Computed values

Zr(O2)(OH)2(H2O)2 + H2O2 = Zr(O2)2(H2O)4 (aqueous) (ligand, in any protonation state: peroxide) was studied in ωB97M-V/SMD//B3LYP-D4 with 12 explicit outer waters plus a DLPNO-CCSD(T) correction found without them (remark: not checked against measurements, and ωB97M-V/SMD's mean absolute error on binding constants is 1.8 log units), where its log10 equilibrium constant (25 °C) equals 14.1.